Relaxed structures from a DFT study of a regular Si-O bond near the interface of amorphous SiO2 on β-Ga2O3(-201)

They can include metastable forms and reference structures, such as a clean host or a free molecule. Learned potentials proposed many of the starting structures, and made any amorphous part.

A reaction's end (FGa60HO156Si33), relaxed in r2SCAN:
251
Lattice="10.5862 0 0 0.3246 10.5813 0 0 0 27.0751" pbc="T T T"
Ga 4.099 6.845 0.282
Ga 7.995 0.584 0.377
Ga 10.262 2.886 0.635
Ga 1.758 4.764 0.665
O 9.784 1.102 0.833
O 3.516 5.166 0.807
O 5.826 7.169 0.885
O 8.055 9.385 0.896
O 1.432 3.026 1.09
O 8.97 6.546 1.073
O 2.065 0.331 1.207
Ga 6.381 8.832 1.317
O 10.769 8.875 1.263
O 6.946 1.638 1.408
O 6.303 4.469 1.446
O 3.038 7.997 1.375
O 4.123 2.375 1.461
O 5.139 10.107 1.508
O 9.074 3.859 1.571
O 0.838 5.971 1.677
Ga 4.563 4.087 2.195
Ga 0.16 0.068 2.271
Ga 5.321 1.206 2.332
Ga 7.448 3.232 2.306
Ga 6.594 6.098 2.315
Ga 9.043 8.437 2.265
Ga 2.48 2.089 2.385
Ga 1.486 7.537 2.425
Ga 3.533 9.601 2.407
Ga 9.703 5.45 2.543
O 7.209 7.979 2.968
O 0.801 1.516 3.298
O 1.721 9.304 3.323
O 9.537 10.036 3.254
O 3.498 0.736 3.445
O 5.79 2.864 3.447
O 2.987 3.672 3.378
O 7.961 5.295 3.444
O 5.084 5.67 3.367
O 10.059 7.27 3.417
O 6.376 0.083 3.623
O 8.544 2.261 3.645
O 0.144 4.364 3.728
O 4.549 8.528 3.664
O 2.329 6.523 3.781
Ga 8.046 0.586 4.157
Ga 10.24 2.665 4.193
Ga 1.858 4.804 4.228
Ga 6.209 9.027 4.25
Ga 4.056 6.861 4.252
Ga 1.562 9.4 5.22
Ga 3.43 0.917 5.292
Ga 5.611 3.06 5.256
Ga 7.791 5.202 5.287
Ga 9.959 7.297 5.284
O 3.238 9.819 5.839
O 5.113 1.384 5.862
O 7.302 3.528 5.855
O 9.481 5.626 5.888
O 1.051 7.749 5.854
O 0.073 0.018 5.998
O 7.914 0.688 6.034
O 6.6 6.401 6.005
O 8.747 8.489 5.98
O 2.273 2.122 6.065
O 10.11 2.785 6.063
O 4.452 4.237 6.061
O 1.695 4.894 6.09
O 3.867 7.012 6.096
O 6.037 9.146 6.072
Ga 9.416 10.014 7.024
Ga 6.12 0.331 7.102
Ga 0.719 1.534 7.075
Ga 8.328 2.429 7.056
Ga 2.912 3.648 7.102
Ga 10.528 4.52 7.098
Ga 5.07 5.772 7.083
Ga 2.103 6.646 7.08
Ga 7.224 7.901 7.089
Ga 4.252 8.78 7.109
O 9.524 1.189 8.079
O 6.806 1.841 8.141
O 1.119 3.285 8.142
O 3.295 5.39 8.103
O 0.562 6.054 8.127
O 5.471 7.531 8.077
O 2.709 8.175 8.113
O 7.645 9.65 8.062
O 4.881 10.329 8.11
O 8.975 3.919 8.157
O 10.439 8.929 8.242
O 1.724 0.46 8.313
O 6.125 4.7 8.286
O 8.277 6.798 8.285
O 3.942 2.59 8.354
Ga 9.97 7.257 8.827
Ga 5.631 3.035 8.917
Ga 7.801 5.125 8.881
Ga 1.539 9.366 8.867
Ga 3.4 0.924 8.952
Ga 9.382 1.305 9.925
Ga 5.283 7.655 9.937
Ga 7.46 9.792 9.925
Ga 0.962 3.402 10.02
Ga 3.147 5.496 9.959
O 4.848 5.945 10.43
O 7.011 8.069 10.39
O 9.18 10.213 10.401
O 0.447 1.741 10.577
O 2.643 3.846 10.581
O 9.858 7.296 10.687
O 4.196 8.878 10.699
O 1.338 9.394 10.703
O 6.001 0.329 10.787
O 3.168 1.116 10.771
O 5.695 3.194 10.76
O 7.689 5.181 10.756
O 2.062 6.73 10.786
O 10.377 4.563 10.91
O 8.363 2.257 11.256
Ga 8.008 7.015 11.573
Ga 10.246 9.149 11.615
Ga 5.8 4.883 11.721
Ga 0.515 6.155 11.705
Ga 2.704 8.334 11.78
Ga 1.505 0.68 11.916
Ga 6.461 1.807 11.926
Ga 4.684 10.426 11.925
Ga 3.566 2.743 11.96
Ga 8.806 4.108 11.972
O 8.667 8.618 12.464
O 6.384 6.439 12.596
O 10.401 0.142 12.656
O 4.802 1.556 12.745
O 4.258 4.348 12.696
O 2.966 9.987 12.692
Ga 9.155 1.4 12.948
O 1.962 2.295 12.932
O 9.002 5.939 12.916
O 0.79 7.829 12.863
O 1.423 5.138 13.04
O 7.054 3.678 13.111
O 3.661 7.238 13.06
O 5.704 9.362 13.168
O 7.503 0.725 13.32
O 9.751 3.09 13.338
Ga 3.143 5.556 13.489
Ga 7.487 9.504 13.514
Ga 5.414 7.62 13.669
Ga 0.894 3.523 13.798
Si 8.41 6.593 14.37
O 7.315 7.824 14.498
Si 0.608 7.878 14.502
Si 7.089 3.834 14.771
O 9.722 7.364 14.936
O 0.959 9.386 14.948
O 7.817 5.264 15.118
O 3.659 5.299 15.302
O 1.563 6.82 15.29
O 7.864 2.556 15.403
O 5.657 3.741 15.514
O 0.832 4.179 15.509
H 4.172 6.359 15.469
O 4.809 7.345 15.463
O 9.313 0.416 15.612
Si 0.564 10.506 16.036
O 1.198 1.24 16.16
Si 1.086 5.571 16.247
O 3.195 2.976 16.34
Si 4.301 4.144 16.287
Si 8.172 1.315 16.37
O 6.895 0.422 16.847
O 3.881 9.46 16.848
Si 4.837 8.143 16.862
Si 2.1 2.143 17.198
O 10.429 6.035 17.169
O 6.372 8.572 17.155
F 2.207 5.43 17.373
O 0.557 9.728 17.43
O 8.868 1.858 17.709
O 4.65 4.656 17.799
O 4.22 7.217 18.04
Si 6.758 9.907 17.986
O 3.025 1.194 18.113
O 1.201 2.97 18.267
O 8.034 4.3 18.299
Si 3.791 10.256 18.275
Si 10.463 6.388 18.748
Si 4.804 5.925 18.819
O 5.358 10.272 18.782
Si 8.382 2.832 18.89
Si 1.004 9.272 18.904
O 6.372 6.254 18.984
O 7.99 9.619 19
O 0.761 7.69 19.078
O 2.584 9.569 19.143
O 8.926 6.646 19.171
Si 7.76 5.549 19.31
O 7.035 2.241 19.59
O 0.47 5.145 19.582
Si 0.556 3.537 19.653
O 9.66 2.913 19.869
O 10.548 10.09 19.853
O 4.187 5.786 20.317
Si 8.991 9.825 20.27
O 7.729 4.92 20.786
O 1.353 3.183 20.99
O 8.086 0.478 21.117
Si 6.892 1.549 21.064
O 5.439 0.859 21.266
O 9.059 8.575 21.299
O 3.268 10.278 21.711
Si 4.299 5.576 21.947
Si 4.071 0.838 22.133
O 3.458 2.314 22.077
O 7.209 2.674 22.173
Si 7.163 4.289 22.155
Si 2.261 3.361 22.303
O 5.599 4.671 22.278
O 2.935 4.824 22.401
O 0.847 8.759 22.527
Si 9.783 8.629 22.753
Si 2.113 9.77 22.799
O 4.465 6.907 22.868
O 1.109 0.572 23.252
O 8.16 4.839 23.292
O 9.283 7.292 23.529
O 9.236 9.967 23.505
O 4.454 0.587 23.684
O 1.399 3.073 23.672
O 3.014 9.213 24.015
Si 8.214 6.213 24.146
O 6.69 6.683 24.217
Si 5.178 7.226 24.328
Si 0.871 1.701 24.36
O 5.497 8.813 24.557
Si 4.36 9.929 24.615
O 9.883 1.585 24.734
Si 8.963 0.22 24.887
O 4.255 6.736 25.548
O 8.656 5.851 25.641
O 7.645 0.693 25.662
O 1.644 1.401 25.771
O 9.916 9.69 25.909
O 4.068 10.468 26.115
O 0.222 7.219 26.299
O 1.797 9.358 26.326
Si 2.241 0.161 26.65
O 10.687 4.633 26.694
Si 0.365 8.768 26.687
Si 9.769 6.042 26.771

A reaction's end (FGa60HO156Si33), relaxed in HSE06:
251
Lattice="10.5862 0 0 0.3246 10.5813 0 0 0 27.0751" pbc="T T T"
Ga 4.104 6.854 0.32
Ga 7.998 0.605 0.375
Ga 10.262 2.906 0.675
Ga 1.754 4.779 0.701
O 9.78 1.125 0.848
O 3.507 5.181 0.835
O 5.823 7.193 0.927
O 8.046 9.414 0.912
O 1.433 3.036 1.108
O 8.964 6.541 1.06
O 2.066 0.327 1.228
O 10.758 8.89 1.283
O 6.94 1.652 1.41
O 3.039 8.013 1.403
Ga 6.378 8.855 1.35
O 4.116 2.391 1.493
O 6.291 4.487 1.476
O 9.066 3.875 1.596
O 5.136 10.124 1.55
O 0.83 5.995 1.696
Ga 4.554 4.103 2.221
Ga 0.152 0.091 2.29
Ga 5.319 1.228 2.348
Ga 7.436 3.243 2.31
Ga 6.58 6.115 2.343
Ga 9.031 8.481 2.294
Ga 2.474 2.111 2.415
Ga 1.482 7.558 2.441
Ga 3.524 9.622 2.44
Ga 9.686 5.481 2.551
O 7.201 8.021 2.99
O 0.781 1.548 3.305
O 1.705 9.326 3.342
O 9.525 10.073 3.269
O 2.97 3.702 3.392
O 5.069 5.694 3.386
O 10.033 7.3 3.427
O 3.474 0.759 3.473
O 5.782 2.883 3.466
O 7.949 5.34 3.462
O 6.369 0.112 3.645
O 8.531 2.287 3.659
O 10.719 4.391 3.736
O 4.541 8.548 3.689
O 2.32 6.544 3.797
Ga 8.033 0.618 4.181
Ga 10.223 2.698 4.207
Ga 1.841 4.831 4.245
Ga 4.043 6.883 4.274
Ga 6.193 9.062 4.272
Ga 1.544 9.426 5.24
Ga 3.413 0.942 5.319
Ga 5.597 3.084 5.275
Ga 7.774 5.233 5.305
Ga 9.936 7.327 5.296
O 5.097 1.41 5.876
O 7.286 3.558 5.865
O 9.465 5.655 5.892
O 1.03 7.774 5.855
O 3.219 9.843 5.85
O 0.058 0.043 6.02
O 6.583 6.422 6.032
O 8.728 8.517 6.002
O 7.896 0.721 6.054
O 2.26 2.147 6.092
O 10.096 2.816 6.075
O 4.442 4.257 6.089
O 1.682 4.919 6.104
O 3.851 7.032 6.113
O 6.02 9.171 6.09
Ga 9.391 10.047 7.039
Ga 6.095 0.368 7.132
Ga 0.698 1.568 7.088
Ga 8.302 2.467 7.077
Ga 2.895 3.676 7.123
Ga 10.508 4.552 7.112
Ga 5.053 5.798 7.105
Ga 2.083 6.673 7.089
Ga 7.2 7.932 7.107
Ga 4.233 8.808 7.127
O 9.497 1.23 8.089
O 3.273 5.421 8.123
O 0.534 6.092 8.122
O 5.445 7.559 8.096
O 2.679 8.21 8.105
O 7.613 9.688 8.082
O 4.849 10.367 8.113
O 6.773 1.888 8.161
O 1.099 3.324 8.16
O 8.947 3.961 8.162
O 10.412 8.96 8.249
O 1.701 0.495 8.324
O 6.101 4.73 8.32
O 8.251 6.825 8.293
O 3.921 2.621 8.38
Ga 9.94 7.288 8.83
Ga 7.777 5.159 8.907
Ga 1.512 9.4 8.859
Ga 3.375 0.956 8.973
Ga 5.6 3.075 8.962
Ga 9.353 1.343 9.932
Ga 7.432 9.823 9.95
Ga 0.951 3.434 10.036
Ga 3.129 5.531 9.977
Ga 5.27 7.677 9.959
O 6.993 8.097 10.399
O 9.154 10.253 10.399
O 4.822 5.975 10.465
O 0.416 1.78 10.577
O 2.629 3.885 10.608
O 9.824 7.314 10.682
O 4.187 8.921 10.685
O 1.317 9.422 10.691
O 5.98 0.366 10.815
O 3.147 1.151 10.785
O 5.636 3.246 10.814
O 7.667 5.211 10.779
O 2.034 6.773 10.773
O 10.36 4.584 10.932
O 8.32 2.293 11.259
Ga 7.974 7.048 11.607
Ga 10.222 9.179 11.603
Ga 0.494 6.193 11.69
Ga 2.699 8.375 11.744
Ga 5.744 4.93 11.795
Ga 1.488 0.708 11.902
Ga 6.422 1.843 11.958
Ga 3.54 2.801 12.005
Ga 8.769 4.146 11.982
Ga 4.663 10.457 11.951
O 8.642 8.661 12.45
O 10.377 0.18 12.628
O 6.363 6.486 12.623
O 2.937 10.012 12.679
O 4.762 1.595 12.768
O 4.199 4.421 12.808
O 0.688 7.876 12.83
Ga 9.12 1.417 12.921
O 1.926 2.318 12.921
O 8.966 5.965 12.942
O 1.415 5.171 13.014
O 3.65 7.29 13.013
O 6.984 3.71 13.155
O 5.692 9.38 13.177
O 7.478 0.754 13.33
O 9.687 3.109 13.335
Ga 7.468 9.525 13.52
Ga 3.099 5.679 13.566
Ga 0.839 3.549 13.727
Ga 5.382 7.645 13.725
Si 8.402 6.595 14.409
Si 0.541 7.912 14.462
O 7.375 7.866 14.512
Si 6.981 3.892 14.808
O 0.855 9.41 14.943
O 9.758 7.256 15.035
O 1.637 6.894 15.069
O 7.788 5.274 15.153
O 0.731 4.205 15.433
O 4.842 7.269 15.422
O 7.643 2.576 15.501
O 5.486 3.995 15.458
O 9.262 0.441 15.597
O 3.126 5.172 15.571
Si 1.492 5.513 15.921
Si 0.489 10.489 16.08
O 1.154 1.189 16.27
Si 8.113 1.311 16.379
O 3.234 2.853 16.449
Si 4.177 4.155 16.371
Si 4.877 8.092 16.764
O 3.925 9.429 16.811
O 6.88 0.404 16.912
O 6.404 8.546 17.134
Si 2.117 2.042 17.29
O 0.963 5.922 17.365
O 0.501 9.622 17.43
O 8.937 1.785 17.673
O 4.484 4.732 17.84
O 4.281 7.261 18.037
Si 6.757 9.847 18.013
O 3.002 1.075 18.197
O 8.002 4.135 18.209
O 1.283 2.964 18.334
Si 3.808 10.14 18.272
Si 10.768 6.276 18.737
O 9.146 6.39 18.685
Si 4.868 5.985 18.814
O 5.358 10.175 18.822
Si 8.434 2.728 18.862
O 6.473 6.176 18.852
Si 0.992 9.235 18.918
O 7.985 9.57 19.046
Si 7.881 5.47 19.113
O 2.58 9.467 19.121
O 0.736 7.683 19.243
O 7.122 2.09 19.558
Si 0.611 3.475 19.721
O 0.567 5.087 19.744
O 9.7 2.878 19.847
O 10.554 10.101 19.844
F 4.554 3.15 19.887
O 4.287 5.979 20.329
Si 9.011 9.799 20.287
H 4.176 2.778 20.663
O 7.909 4.99 20.657
Si 6.963 1.521 21.07
O 1.364 3.07 21.071
O 8.133 0.432 21.18
O 9.113 8.54 21.305
O 5.527 0.814 21.354
O 3.347 10.204 21.741
Si 4.393 5.607 21.914
O 3.529 2.246 22.038
Si 7.291 4.356 22.014
O 7.298 2.739 22.067
Si 4.141 0.753 22.179
O 5.739 4.755 22.157
Si 2.334 3.318 22.323
O 3.063 4.752 22.317
O 0.889 8.754 22.544
Si 9.827 8.626 22.763
Si 2.166 9.736 22.822
O 4.488 6.869 22.927
O 8.248 4.897 23.187
O 1.209 0.568 23.251
O 9.295 9.965 23.518
O 9.321 7.312 23.56
O 4.455 0.564 23.746
O 1.534 3.048 23.72
Si 8.26 6.207 24.131
O 3.039 9.175 24.053
O 6.73 6.655 24.241
Si 0.954 1.675 24.376
Si 5.221 7.195 24.367
O 5.53 8.788 24.575
O 9.963 1.571 24.717
Si 4.379 9.884 24.662
Si 9.013 0.232 24.89
O 7.702 0.739 25.65
O 8.701 5.798 25.612
O 4.301 6.727 25.592
O 1.704 1.37 25.788
O 9.925 9.706 25.936
O 4.086 10.406 26.162
O 10.796 7.227 26.312
O 1.795 9.345 26.35
Si 2.26 0.13 26.683
O 10.698 4.637 26.724
Si 0.358 8.77 26.712
Si 9.771 6.036 26.776

A reaction's end (FGa60HO156Si33), relaxed in HSE06:
251
Lattice="10.5862 0 0 0.3246 10.5813 0 0 0 27.0751" pbc="T T T"
Ga 4.105 6.859 0.295
Ga 7.994 0.605 0.38
Ga 10.257 2.916 0.662
Ga 1.752 4.788 0.681
O 9.774 1.135 0.845
O 3.507 5.188 0.818
O 5.822 7.192 0.912
O 8.05 9.413 0.913
O 1.428 3.05 1.098
O 8.974 6.572 1.084
O 2.064 0.35 1.209
Ga 6.381 8.852 1.333
O 10.769 8.903 1.276
O 6.942 1.658 1.411
O 3.041 8.017 1.385
O 4.12 2.397 1.48
O 6.296 4.492 1.47
O 5.14 10.125 1.529
O 9.068 3.886 1.591
O 0.833 5.998 1.689
Ga 4.556 4.108 2.208
Ga 0.152 0.094 2.279
Ga 5.319 1.229 2.337
Ga 7.44 3.248 2.308
Ga 6.583 6.119 2.338
Ga 9.039 8.466 2.281
Ga 2.475 2.114 2.395
Ga 1.491 7.56 2.431
Ga 3.528 9.624 2.416
Ga 9.695 5.481 2.556
O 7.202 8.013 2.981
O 0.789 1.545 3.296
O 1.718 9.325 3.332
O 9.532 10.065 3.26
O 2.975 3.7 3.38
O 5.072 5.695 3.379
O 10.048 7.298 3.429
O 3.484 0.759 3.456
O 5.787 2.884 3.457
O 7.956 5.337 3.46
O 6.373 0.11 3.634
O 8.54 2.283 3.652
O 0.14 4.388 3.735
O 4.543 8.551 3.676
O 2.325 6.544 3.789
Ga 8.041 0.611 4.167
Ga 10.232 2.692 4.199
Ga 1.85 4.829 4.236
Ga 4.048 6.887 4.262
Ga 6.198 9.059 4.257
Ga 1.565 9.414 5.23
Ga 3.43 0.932 5.302
Ga 5.615 3.072 5.267
Ga 7.792 5.221 5.301
Ga 9.959 7.314 5.295
O 3.239 9.834 5.844
O 5.114 1.398 5.866
O 7.305 3.545 5.858
O 9.483 5.643 5.892
O 1.052 7.765 5.857
O 0.081 0.028 6.018
O 7.921 0.703 6.042
O 6.606 6.411 6.03
O 8.754 8.501 6.004
O 2.28 2.132 6.088
O 10.114 2.799 6.069
O 4.46 4.246 6.082
O 1.699 4.908 6.098
O 3.869 7.025 6.105
O 6.041 9.16 6.079
Ga 9.418 10.03 7.033
Ga 6.117 0.348 7.113
Ga 0.72 1.55 7.084
Ga 8.328 2.446 7.063
Ga 2.914 3.664 7.112
Ga 10.529 4.537 7.106
Ga 5.072 5.787 7.093
Ga 2.103 6.662 7.088
Ga 7.225 7.918 7.099
Ga 4.252 8.798 7.12
O 9.521 1.21 8.09
O 6.799 1.864 8.135
O 3.293 5.408 8.113
O 0.558 6.077 8.124
O 5.468 7.552 8.087
O 2.704 8.196 8.111
O 7.64 9.67 8.072
O 4.873 10.352 8.11
O 1.115 3.304 8.152
O 8.97 3.942 8.152
O 1.72 0.477 8.327
O 6.125 4.717 8.299
O 8.278 6.816 8.298
O 10.438 8.946 8.255
O 3.943 2.608 8.369
Ga 9.969 7.274 8.835
Ga 5.632 3.053 8.925
Ga 7.801 5.142 8.888
Ga 1.537 9.382 8.874
Ga 3.396 0.945 8.96
Ga 9.393 1.309 9.936
Ga 5.293 7.663 9.947
Ga 7.468 9.799 9.936
Ga 0.967 3.413 10.029
Ga 3.156 5.503 9.969
O 4.854 5.956 10.437
O 7.018 8.078 10.397
O 9.186 10.221 10.408
O 0.453 1.753 10.583
O 2.646 3.857 10.588
O 9.867 7.3 10.695
O 4.208 8.882 10.713
O 1.342 9.39 10.709
O 6.013 0.333 10.802
O 3.171 1.127 10.778
O 5.717 3.208 10.766
O 7.7 5.192 10.762
O 2.077 6.735 10.804
O 10.389 4.571 10.928
O 8.373 2.265 11.263
Ga 8.012 7.022 11.581
Ga 10.253 9.156 11.624
Ga 5.802 4.894 11.729
Ga 0.528 6.166 11.712
Ga 2.716 8.343 11.785
Ga 1.51 0.694 11.929
Ga 6.464 1.817 11.932
Ga 4.689 10.436 11.932
Ga 3.562 2.753 11.976
Ga 8.811 4.12 11.979
O 8.671 8.625 12.465
O 6.387 6.449 12.601
O 10.403 0.158 12.651
O 4.803 1.567 12.741
O 4.256 4.361 12.695
O 2.97 9.998 12.689
Ga 9.157 1.413 12.942
O 1.96 2.31 12.941
O 8.994 5.945 12.924
O 0.785 7.836 12.876
O 7.057 3.68 13.126
O 1.433 5.149 13.051
O 3.668 7.247 13.073
O 5.709 9.37 13.174
O 7.513 0.73 13.32
O 9.754 3.099 13.34
Ga 3.151 5.568 13.502
Ga 7.49 9.512 13.508
Ga 5.419 7.631 13.679
Ga 0.89 3.54 13.804
Si 8.404 6.597 14.372
O 7.321 7.834 14.496
Si 0.598 7.882 14.512
Si 7.091 3.837 14.783
O 9.718 7.355 14.944
O 0.937 9.391 14.962
O 7.81 5.271 15.121
O 3.682 5.311 15.313
O 1.557 6.828 15.295
O 7.862 2.561 15.419
O 5.662 3.745 15.533
O 0.836 4.195 15.515
H 4.193 6.36 15.483
O 4.822 7.353 15.477
O 9.32 0.432 15.648
Si 0.566 10.51 16.058
O 1.211 1.234 16.186
Si 4.31 4.154 16.305
Si 1.085 5.583 16.254
Si 8.176 1.329 16.396
O 3.203 2.988 16.358
O 6.905 0.432 16.876
Si 4.856 8.146 16.876
O 3.895 9.455 16.865
Si 2.119 2.141 17.214
O 10.439 6.05 17.186
O 6.388 8.583 17.166
F 2.213 5.445 17.369
O 0.568 9.721 17.442
O 8.867 1.879 17.73
O 4.66 4.667 17.816
Si 6.766 9.912 18.005
O 3.053 1.193 18.115
O 4.252 7.222 18.06
O 1.226 2.962 18.288
O 8.052 4.311 18.332
Si 3.802 10.253 18.287
Si 4.826 5.93 18.839
Si 10.48 6.392 18.765
O 5.365 10.266 18.798
Si 8.397 2.845 18.918
Si 1.01 9.275 18.917
O 6.391 6.25 19.012
O 7.99 9.625 19.025
O 0.774 7.695 19.098
O 8.948 6.644 19.203
O 2.587 9.582 19.153
Si 7.78 5.554 19.343
O 7.055 2.257 19.624
O 0.494 5.146 19.584
Si 0.579 3.541 19.664
O 9.685 2.92 19.882
O 10.547 10.09 19.858
O 4.208 5.792 20.335
Si 8.995 9.831 20.288
O 7.749 4.923 20.815
O 1.374 3.196 21.002
O 8.094 0.483 21.137
Si 6.905 1.559 21.091
O 5.452 0.873 21.287
O 9.069 8.586 21.318
O 3.285 10.282 21.728
Si 4.317 5.58 21.964
O 3.465 2.314 22.096
Si 4.083 0.843 22.15
O 7.221 2.681 22.201
Si 7.177 4.294 22.181
Si 2.275 3.368 22.316
O 5.616 4.678 22.295
O 2.955 4.826 22.414
O 0.858 8.772 22.54
Si 9.797 8.635 22.767
Si 2.126 9.78 22.81
O 4.48 6.908 22.886
O 1.128 0.584 23.256
O 8.168 4.847 23.319
O 9.3 7.294 23.534
O 9.249 9.964 23.527
O 4.466 0.59 23.698
O 1.407 3.083 23.679
O 3.02 9.223 24.028
Si 8.228 6.227 24.16
O 6.708 6.708 24.224
Si 5.193 7.233 24.342
Si 0.881 1.709 24.362
O 5.497 8.82 24.574
Si 4.363 9.936 24.627
O 9.895 1.589 24.729
Si 8.972 0.234 24.896
O 4.28 6.74 25.564
O 7.657 0.718 25.664
O 8.665 5.877 25.656
O 1.651 1.412 25.773
O 9.915 9.717 25.935
O 4.066 10.478 26.123
O 0.222 7.245 26.315
O 1.793 9.378 26.335
Si 2.242 0.176 26.656
O 10.684 4.659 26.715
Si 0.363 8.792 26.704
Si 9.773 6.068 26.789
